* amorphous indium gallium zinc oxide with an atomic ratio of In:Ga:Zn = 3:1:1, O atom (of a hydroxyl; neighbours In at 2.27 Å (which has 5 O), In at 2.28 Å (5 O), In at 2.29 Å (6 O); H at 0.967 Å; 0.97 Å from the defect) at interstitial H (charge +1; as a hydroxyl; nearest metals In at 2.5 Å, Ga at 2.6 Å, In at 2.7 Å, In at 2.7 Å and In at 2.7 Å): r2SCAN with a full core hole (remark: such values missed their lab check; a learned potential made the glass) change in oxygen K-edge X-ray absorption onset energy from that of the same atom without the defect 2.22 eV, defect-induced shift of the same atom's O K-edge absorption centroid 0.92 eV
* the reaction TaBr5* → TaBr4* + Br* on Si-terminated TaSi2(10-12) precovered with 7.9 Cl per nm², 1.53 nm² cell: harmonic transition-state theory on optB88-vdW//rev-vdW-DF2 (remark: the same calculation in rev-vdW-DF2 missed its lab check on clean surfaces' barriers; the surface itself rearranges; the layer rearranges into a lower form than its reference; counts from the reactant's rearranged layer; the top may be too high, as its layer is in a higher form than the reactant's; may include a further rebuilding of the surface; may be too fast, as any rise to the separated fragments isn't counted) base-10 logarithm of the forward reaction rate constant in s⁻¹ at 200 °C 1.1, base-10 logarithm of the forward reaction rate constant in s⁻¹ at 300 °C 3.2, base-10 logarithm of the forward reaction rate constant in s⁻¹ at 400 °C 4.6